We ran r2SCAN meta-GGA on the 7 non-hydroxyl O atoms (those within 4 Å of the defect) at interstitial H (charge -1; as a hydroxyl; nearest metals Zn at 2.4 Å, Zn at 2.5 Å, Zn at 2.7 Å, In at 3.2 Å and Ga at 3.3 Å) in low-density amorphous InGaZnO₄ (5.53 g/cm³) (remark: not checked against measurements; a learned potential made the glass; it may ionize in a larger cell; metals trap two of the electrons, and in HSE06 such forms are almost never as stable as charge +1; includes a lasting rearrangement of the glass; without the cell's charged background, about 0.2 eV higher per unit of positive charge) and found that its average defect-induced change in the initial-state O 1s binding energy of the same atoms is -0.22 eV.